Calculated properties

monoclinic RbAu$_3$S$_2$ [C2/m] (-0.75% [010] uniaxial strain) was studied in r²SCAN, where its longest distance from S to its first shell of neighbours equals 2.328 Å and its mean transverse strain equals 0.086 %. orthorhombic Sb$_2$SSeI$_2$ [Pmn2$_1$] (-2.4% [010] uniaxial strain) was studied in PBE+D3(BJ), where its longest distance from S to its first shell of neighbours equals 2.693 Å and its mean transverse strain equals 0.609 %. monoclinic In$_2$GaAlS$_5$O [Cm] (-1.2% [010] uniaxial strain) was studied in r²SCAN, where its longest distance from S to its first shell of neighbours equals 2.802 Å and its mean transverse strain equals 0.287 %. Within PBE+D3(BJ), monoclinic Bi4SSeTe4 [C2/m] (at 4 GPa) is found to have a longest distance from S to its first shell of neighbours of 2.954 Å and a change in volume of -7.687 %. Cd2ZnSSe2 [Cm] (-2% biaxial strain in the (100) plane) was studied in r²SCAN, where its longest distance from S to its first shell of neighbours equals 2.549 Å and its strain normal to the (100) plane equals 2.309 %. orthorhombic TaWMo$_2$S$_8$ [Pmm2] (-0.8% [001] uniaxial strain) was studied in PBE+D3(BJ), where its longest distance from S to its first shell of neighbours equals 2.435 Å and its mean transverse strain equals 0.132 %. Mo2S3Se [Imm2] (+1.5% biaxial strain in the (001) plane) was studied in PBE+D3(BJ), where its longest distance from S to its first shell of neighbours equals 2.416 Å and its strain normal to the (001) plane equals -0.424 %. Pb2ScTaS6 [C2/m] (+1% uniaxial strain along [100]) was studied in GGA-PBE, where its longest distance from S to its first shell of neighbours equals 2.588 Å and its mean transverse strain equals -0.352 %. orthorhombic AgGaOS [Pmm2] (biaxial ε$_∥$ = -1.2%, (010) plane) was studied in GGA-PBEsol, where its longest distance from S to its first shell of neighbours equals 2.489 Å and its strain normal to the (010) plane equals 1.162 %. orthorhombic In$_2$GaS$_3$ [Immm] (biaxial ε$_∥$ = -0.75%, (001) plane) was studied in GGA-PBE, where its longest distance from S to its first shell of neighbours equals 2.840 Å and its strain normal to the (001) plane equals 0.647 %. Cd6TeS3Se2 [Cm] (-1% biaxial strain in the (001) plane) was studied in r²SCAN, where its longest distance from S to its first shell of neighbours equals 2.581 Å and its strain normal to the (001) plane equals 1.212 %. MgSn2Cd2S5 [Imm2] (-0.8% biaxial strain in the (010) plane) was studied in GGA-PBEsol, where its longest distance from S to its first shell of neighbours equals 2.854 Å and its strain normal to the (010) plane equals 0.472 %. monoclinic Ta$_2$WS$_6$ [Cm] (biaxial ε$_∥$ = -1%, (001) plane) was studied in PBE+D3(BJ), where its longest distance from S to its first shell of neighbours equals 2.452 Å and its strain normal to the (001) plane equals 0.260 %. orthorhombic BiSbS$_3$ [Immm] (P = 4 GPa) was studied in r2SCAN+D3(BJ), where its longest distance from S to its first shell of neighbours equals 2.817 Å and its change in volume equals -7.554 %. monoclinic ordered PtS$_{0.5}$Se$_{1.5}$ [Cm] (biaxial ε$_∥$ = -0.8%, (100) plane) was studied in PBE+D3(BJ), where its longest distance from S to its first shell of neighbours equals 2.427 Å and its strain normal to the (100) plane equals 1.194 %.